Q: What does r2SCAN give for CaAl2SiO6 in Cc?
A: The electron band mass is 0.46 m_e.

Q: What does r2SCAN give for ZnCuLa in P-6m2, hexagonal?
A: The elastic shear modulus is 13.2 GPa, the E-modulus is 37.0 GPa, the Poisson's ratio ν is 0.40, the mass density is 6.86 g/cm³, the bulk modulus (K) is 55.4 GPa and the A^U is 0.38.

Q: What does r2SCAN+rVV10 give for Sn3NaK3Se8 in P4/nbm, tetragonal?
A: The in-plane electron effective mass m*ab is 0.64 m_e and the me*[001] is 0.32 m_e.

Task: estimate the r2SCAN+rVV10 result for HfGeBr6 in C2/m, monoclinic.
Answer: volume per atom 30.4 Å^3/atom

Q: What does r2SCAN give for Zn6CaSr2 in P6/mmm, hexagonal (remark: metallic, and in good metals electrons carry most of the heat)?
A: The K/G is 2.51, the longitudinal elastic wave velocity (vl) is 3.63 km/s, the sound velocity vT (shear mode) is 1.85 km/s, the mean acoustic wave velocity is 2.08 km/s, the Debye temp. is 214 K and the κph,min is 0.49 W/(m K).

Q: What does r2SCAN+rVV10 give for TaSr3As3O in Pnma, orthorhombic?
A: The K/G is 2.08, the longitudinal elastic wave velocity (vl) is 3.97 km/s, the sound velocity vT (shear mode) is 2.15 km/s, the mean acoustic wave velocity is 2.40 km/s, the Debye temp. is 236 K and the κph,min is 0.50 W/(m K).

Task: estimate the r2SCAN+rVV10 shifted to the HSE06 gap result for Y2Te3 in Fddd, orthorhombic.
Answer: calculated E_onset − Eg 0.91 eV, energy at which direct absorption first reaches 10 per micrometre 2.34 eV, α_dir(589 nm) 1.1 per μm and maximum theoretical PV efficiency for a 0.5-micrometer-thick absorber (direct absorption only) 11.4 %

Task: estimate the r2SCAN result for Nb2TiGe6 in C222, orthorhombic.
Answer: absolute value of eQV_zz/h at the niobium nucleus 12.3 MHz and highest-frequency Nb NQR line 1.89 MHz